DFT results

Cu4MgGe2 [No. 166] by r²SCAN => ΔHf 0.0 eV/atom
CoCrAs [No. 62] by r²SCAN => ΔHf -0.2 eV/atom